Calculated properties

r2SCAN+rVV10 run on Ca-doped monoclinic ZrO2 (P21/c) with Ca on 6.25% of cation sites and charge-compensating vacancies on 3.12% of O sites, ε_xx = ε_yy = +2% referred to the polar phase's (001) plane, this phase's own lowest-energy orientation, one SQS realization, Zr30Ca2O62 finished: monoclinic angle β = 98.7 degrees, V/N_cation = 35.35 Å³, mean in-plane stress (tensile positive) = -0.6 GPa